bare Mo(110) versus amorphous Si3N4 with 4.3 NH2 and 4.3 NH per nm², initial uptake of bis(ethylbenzene)molybdenum after the inhibitor butanal (100 Pa; a full layer wherever it stays), precursor at 10 Pa
functional: transition-state theory on rev-vdW-DF2//r2SCAN+rVV10 (no better than guessing on published processes)
remark: this method missed its lab check on sticking probabilities; first steps on ideal surfaces, not a film's selectivity; one patch of a glass that a learned potential made; the slab has a lower form; this approach missed its lab check on selectivity; uptake on Mo(110) may be too high; uptake on Si3N4 is rough
log10 of the uptake rate on Mo(110) over that on Si3N4 (150 °C): -14.9
log10 of the uptake rate on Mo(110) over that on Si3N4 (250 °C): -11.9
log10 of the uptake rate on Mo(110) over that on Si3N4 (350 °C): -9.8